We ran r²SCAN on SrBe3O4 (P-62c) (plane: (0 0 1), along: 1 0 0) and found that its τ_ideal is 15.9 GPa and its shear strain at peak stress is 38 %.